the calcium oxide CaO (F-43m) was studied in r²SCAN, where its magnetic moment per atom equals 0.00 μ_B/atom.
Within r²SCAN, Sc2PBr2 (P-3m1) is found to have a bulk resistivity at room temperature of 27.8 micro-ohm cm.
CsBr2Cl (Pnma) was studied in r²SCAN+rVV10, where its volume per atom equals 35.4 Å³/atom.
the vanadium oxide V2O5 (C2/m) was studied in r²SCAN+rVV10, where its lowest optical phonon frequency equals 156 cm⁻¹ and its frequency of the highest optical mode at the Γ point (LO–TO splitting included) equals 1103 cm⁻¹.
D019 YAl3 (P6_3/mmc) was studied in r²SCAN+rVV10, where its volume per atom equals 19.5 Å³/atom.
Within r²SCAN, Cs5AgCl4 (R-3m) is found to have a high-frequency dielectric constant of 2.81, a lowest optical phonon frequency of 25 cm⁻¹, a frequency of the highest optical mode at the Γ point (LO–TO splitting included) of 148 cm⁻¹ and an Ag Einstein frequency (other atoms held fixed) of 47 cm⁻¹.
Zr2CoP (Pmmn) was studied in r²SCAN, where its ΔEf equals -0.97 eV per atom.
ordered Hf0.5Zr0.5B (Amm2) was studied in linear response in PBEsol, where its electron-phonon coupling constant equals 0.43.